{"compound": "Ni6NbTe2", "space_group": "I4mm, #107", "method": "r²SCAN", "small-sphere absorption in water over the 400–700 nm range [μm²/μm³]": 13, "small-sphere absorption in water over the 700–1350 nm range [μm²/μm³]": 4.2}
{"compound": "Ga6CuAc", "space_group": "P4/mmm, #123", "method": "r²SCAN", "small-sphere absorption in water over the 400–700 nm range [μm²/μm³]": 9.9, "small-sphere absorption in water over the 700–1350 nm range [μm²/μm³]": 4.0}
{"compound": "CuIrScY", "space_group": "F-43m, #216", "method": "r²SCAN", "small-sphere absorption in water over the 400–700 nm range [μm²/μm³]": 21, "small-sphere absorption in water over the 700–1350 nm range [μm²/μm³]": 8.6}
{"compound": "SnRu3Sc2", "space_group": "Cmmm, #65", "method": "r²SCAN", "small-sphere absorption in water over the 400–700 nm range [μm²/μm³]": 11, "small-sphere absorption in water over the 700–1350 nm range [μm²/μm³]": 8.9}
{"compound": "L12 AgAu3", "space_group": "Pm-3m", "method": "r²SCAN", "small-sphere absorption in water over the 400–700 nm range [μm²/μm³]": 34, "small-sphere absorption in water over the 700–1350 nm range [μm²/μm³]": 0.74}
{"compound": "AlCuSe2", "space_group": "R3m, #160", "method": "r²SCAN", "small-sphere absorption in water over the 400–700 nm range [μm²/μm³]": 4.4, "small-sphere absorption in water over the 700–1350 nm range [μm²/μm³]": 0.71}
{"compound": "PtW", "space_group": "Amm2, #38", "method": "r²SCAN", "small-sphere absorption in water over the 400–700 nm range [μm²/μm³]": 7.9, "small-sphere absorption in water over the 700–1350 nm range [μm²/μm³]": 3.2}
{"compound": "Pt2P", "space_group": "Cmc21", "method": "r²SCAN", "small-sphere absorption in water over the 400–700 nm range [μm²/μm³]": 13, "small-sphere absorption in water over the 700–1350 nm range [μm²/μm³]": 3.7}
{"compound": "Pd2RhCr", "space_group": "P4/mmm, #123", "method": "r²SCAN", "small-sphere absorption in water over the 400–700 nm range [μm²/μm³]": 16, "small-sphere absorption in water over the 700–1350 nm range [μm²/μm³]": 2.6}
{"compound": "ZnScGe", "space_group": "P6_3/mmc, #194", "method": "r²SCAN", "small-sphere absorption in water over the 400–700 nm range [μm²/μm³]": 13, "small-sphere absorption in water over the 700–1350 nm range [μm²/μm³]": 3.3}
{"compound": "SnPd6Ba2Si", "space_group": "C2/m, #12", "method": "r²SCAN", "small-sphere absorption in water over the 400–700 nm range [μm²/μm³]": 20, "small-sphere absorption in water over the 700–1350 nm range [μm²/μm³]": 7.2}
{"compound": "MoMgB4", "space_group": "Immm, #71", "method": "r²SCAN", "small-sphere absorption in water over the 400–700 nm range [μm²/μm³]": 19, "small-sphere absorption in water over the 700–1350 nm range [μm²/μm³]": 6.0}